{"formula": "polar orthorhombic hafnium dioxide", "sg": "Pca2₁", "case": "defect pair of an O monovacancy and N at the O position, S = 1/2 center of charge 0 and roughly C1 symmetry, on one O site coordinated by 3 Hf at 2.10 Å on average and another by 4 Hf at 2.18 Å on average", "xc": "r²SCAN on HSE06 geometries", "remark": "the electron may be partly the host's own", "integrated spin density summed over all Hf sites [electrons]": 0.63, "integrated spin density summed over all N sites [electrons]": 0.06, "integrated spin density summed over all O sites [electrons]": 0.31}
{"formula": "ordered Hf₀.₅Zr₀.₅O₂", "sg": "Pc", "case": "Sb at the Hf position, polar o-phase, (001) planes stacked Hf/Zr/Hf/Zr, q = -2, spin state S = 1/2, local symmetry ~C1", "xc": "DD-PBE0 on HSE06 geometries", "remark": "this charge is never the stable one; a lower, rearranged state exists", "integrated spin density summed over all Hf sites [electrons]": 0.04, "integrated spin density summed over all O sites [electrons]": 0.32, "integrated spin density summed over all Sb sites [electrons]": 0.06, "integrated spin density summed over all Zr sites [electrons]": 0.59}
{"formula": "hafnon (hafnium orthosilicate)", "case": "oxygen divacancy, net charge +1, spin state S = 1/2, defect symmetry ~C2v", "xc": "PBEsol on HSE06 geometries", "integrated spin density summed over all Hf sites [electrons]": 0.33, "integrated spin density summed over all O sites [electrons]": 0.30, "integrated spin density summed over all Si sites [electrons]": 0.38}